1. Si vacancy near the SiO2/SiC (4H) interface on the polar faces, structure model 4, C-coordinated site (CN = 4) in 4H-SiC, d = 1.3 Å from interface 2, (000-1) C face in contact with SiO2: HISS (remark: one site in one model; the defect moves or rebonds away from this site; includes a wider rearrangement of the stack; not converged with the cell's size; the same calculation in HSE06 missed its lab check) (+2/+1) charge transition level above the VBM of 4H-SiC 1.34 eV, (+1/-1) charge transition level above the VBM of 4H-SiC 2.86 eV
2. F impurity in the Σ7 (0001) twist GB of hcp Ru, segregation site: most open Ru, boundary area per solute atom = 1.33 nm²: r2SCAN (remark: this method missed its lab check) solute segregation energy, referenced to a substitutional site in bulk Ru (negative values favour segregation) -1.61 eV